{"formula": "CHCC* dissociation into CH* and C2* on Mo(110)", "xc": "r²SCAN+rVV10//rev-vdW-DF2", "remark": "the same calculation in rev-vdW-DF2 missed its lab check", "activation barrier from the adsorbed reactant [eV]": 0.49}
{"formula": "reaction Ru(cyclo[C(CH2CH2)CHCHCHCH])(EtCp)* → Ru(EtCp)* + cyclo[C(CH2CH2)CHCHCHCH]* on Ru(10-11)", "xc": "rev-vdW-DF2", "remark": "this method missed its lab check", "activation barrier from the adsorbed reactant [eV]": 0.22}
{"formula": "reaction Al(acac)(CH3)2* → Al(acac)(CH3)* + CH3* on Rh(111)", "case": "acac: acetylacetonate", "xc": "rev-vdW-DF2", "remark": "this method missed its lab check; a bond is so stretched that an adsorbate may be little more than its pieces", "activation barrier from the adsorbed reactant [eV]": 0.02}
{"formula": "the reaction SiClI2* → SiClI* + I* on Si-terminated IrSi(011) (axes b < a < c)", "xc": "rev-vdW-DF2", "remark": "this method missed its lab check", "activation barrier from the adsorbed reactant [eV]": 0.02}
{"formula": "reaction AlH2(iPr-amd)* → AlH(iPr-amd)* + H* on Al-terminated θ-CuAl2(001)", "case": "iPr-amd: N,N'-diisopropylacetamidinate", "xc": "RPBE//rev-vdW-DF2", "remark": "the reactant is unbound in this method, so this means little; the top lies below the separated reactants or products", "activation barrier from the adsorbed reactant [eV]": -0.44}
{"formula": "the reaction Mo(NH)F5* → Mo(NH)F4* + F* on Mo/N-terminated β-Mo2N(001)", "xc": "RPBE//rev-vdW-DF2", "activation barrier from the adsorbed reactant [eV]": 0.73}
{"formula": "reaction AlH(N(CH3)2)2* → AlH(N(CH3)2)* + N(CH3)2* on Al/Ni-terminated NiAl(110)", "xc": "rev-vdW-DF2", "remark": "this method missed its lab check", "activation barrier from the adsorbed reactant [eV]": 1.18, "energy of the transition state relative to the gas-phase reactant [eV]": -1.49}
{"formula": "Ir(C2H4)* decomposition to Ir* + C2H4* on Ir(111) in the presence of 9.7 preadsorbed Zn per nm²", "case": "surface cell area 1.03 nm²", "xc": "rev-vdW-DF2", "remark": "this method missed its lab check on clean surfaces' barriers; the surface itself rearranges; only an estimate, as no saddle converged", "activation barrier from the adsorbed reactant [eV]": 1.66, "reverse activation barrier from the separately adsorbed products [eV]": 0.70}
{"formula": "Cl atom transfer from adsorbed SiCl3I to the Si-terminated Mo3Si(110) surface, leaving SiCl2I*", "xc": "RPBE//rev-vdW-DF2", "remark": "an adsorbed state has a lower form, perhaps behind a barrier; DFT didn't follow the whole path; the reactant is unbound in this method, so this means little", "activation barrier from the adsorbed reactant [eV]": 0.30}